pyrite-type PdSe2, selenium-site tellurium, 1/16 substitution; SevenNet-l3i5 (machine-learned potential); substitution energy -0.03 eV
CuGa2SiN4 (P-6m2, no. 187), silicon-site boron, 1/4 substitution; DFT-PBEsol; substitution energy 3.02 eV
TaMoCo3Ni3 (Amm2), V substituting for Ta, 1 in 4; PET-OMAD-S (machine-learned potential); substitution energy 0.42 eV
CoZn3O4 (Pm, no. 6), zinc-site aluminum (site 3 of 3), 1/12 substitution; DFT-PBE (remark: doubtful: it includes the strain energy of another functional's geometry); substitution energy -2.46 eV
HfGeO4 (Cmmm, no. 65), germanium-site silicon, 1/4 substitution; DFT-PBE; substitution energy -2.36 eV
La2O2Se (P-3m1), Hf substituting for La, 1 in 12; DFT (r2SCAN) (remark: doubtful: it includes the strain energy of another functional's geometry); substitution energy 2.37 eV
Pt5NiGe3Si (Amm2, no. 38), germanium-site tin (7-fold site), 1/9 substitution; DFT (LDA) (remark: doubtful: it includes the strain energy of another functional's geometry); substitution energy 0.29 eV
TiSnS4 (P-3m1, no. 164), sulfur-site phosphorus (next to 3 Ti), (0001)-oriented, in-plane biaxial strain of -0.8%, 1 of 16 sites doped; PET-OMat-S+D3(BJ) (machine-learned potential); substitution energy 2.17 eV
Tl3AsO4 (P63), Si substituting for As, 1 in 4; SevenNet-l3i5 (machine-learned potential); substitution energy -3.32 eV
1T-VS2, sulfur-site phosphorus, 1/18 substitution; PBE+D3(BJ); substitution energy 1.29 eV
SbNbS4 (P3m1, no. 156), niobium-site zirconium, 1/4 substitution; PBE+D3(BJ); substitution energy -1.70 eV
ordered MoS0.25Se1.75 (P3m1, no. 156), molybdenum-site aluminum (site 2 of 4), 1/12 substitution; rev-vdW-DF2 (remark: doubtful); substitution energy 2.75 eV
W2S3Se (P-3m1), Br substituting for Se, 1 in 6; PBE+D3(BJ); substitution energy 1.37 eV
ordered Sn0.0625Ge0.9375 (P3m1, no. 156), germanium-site antimony (site 5 of 15), 1/45 substitution; DFT-PBE (remark: doubtful: it includes the strain energy of another functional's geometry); substitution energy 0.59 eV
GeSi3 (P3m1), Al substituting for Si (next to 1 Ge and 3 Si), 1 in 27; RPBE (remark: doubtful); substitution energy 0.43 eV
hcp Ti, substitutional zirconium impurity, 1/36 substitution; DFT-PBEsol; substitution energy 0.22 eV
GaSe, gallium-site zinc in a sheet, 1/18 substitution; MACE-MPA-0+D3(BJ) (machine-learned potential); substitution energy 0.39 eV
ordered Sn0.5Si0.5 (F-43m, no. 216), tin-site arsenic, 1/16 substitution; DFT-PBEsol; substitution energy 0.64 eV
SbVS4 (P-6m2, no. 187), antimony-site lead, 1/4 substitution; vdW-DF-cx (remark: doubtful: it includes the strain energy of another functional's geometry); substitution energy 0.66 eV
Hf3Ti3C2N4 (Cm, no. 8), titanium-site lead (next to 1 C and 5 N), 1/9 substitution; DFT-PBEsol; substitution energy 7.65 eV
ordered Ge0.125Si0.875 (Pm, no. 6), germanium-site nitrogen, 1/4 substitution; DFT-PBEsol; substitution energy 0.60 eV
InGaSSe (R3m, no. 160), selenium-site arsenic, 1/7 substitution; DFT (LDA) (remark: doubtful: it includes the strain energy of another functional's geometry); substitution energy 1.35 eV
GeSb2Te4 (R3m, no. 160), tellurium-site arsenic (next to 3 Sb), 1/16 substitution; LAK (remark: doubtful: it includes the strain energy of another functional's geometry); substitution energy 0.40 eV
LaB4C2 (Amm2), Zr substituting for La, 1 in 4; DFT-PBE; substitution energy 2.12 eV
ordered LiBr0.5Cl0.5 (Imma, no. 74), bromine-site selenium (site 1 of 2), 1/8 substitution; DFT-PBEsol; substitution energy 2.91 eV
In2GaN2As (C2), Si substituting for N (next to 2 Ga and 2 In), 1 in 10; DFT (r2SCAN) (remark: doubtful: it includes the strain energy of another functional's geometry); substitution energy 0.57 eV
SnGe3SSe3 (Pm, no. 6), germanium-site bismuth (next to 1 S and 2 Se), 1/12 substitution; rev-vdW-DF2 (remark: doubtful: it includes the strain energy of another functional's geometry); substitution energy 0.58 eV
AgO4I (I-42m), S substituting for I, 1 in 4; r²SCAN+rVV10 (remark: doubtful: it includes the strain energy of another functional's geometry); substitution energy -4.56 eV
orthorhombic TiNiSi (Pnma), Al substituting for Si, 1 in 8; MACE-MPA-0 (machine-learned potential); substitution energy 1.36 eV
Mg5ZnO6 (Cmmm, no. 65), magnesium-site gold (site 3 of 3), 1/20 substitution; SevenNet-0+D3(BJ) (machine-learned potential); substitution energy 7.05 eV
VMo3Te8 (Pm, no. 6), tellurium-site bromine (site 4 of 8), 1/16 substitution; rVV10; substitution energy -0.58 eV
Li2TaNbO6 (R3, no. 146), lithium-site sodium (site 1 of 2), 1/8 substitution; DFT-PBE; substitution energy 0.71 eV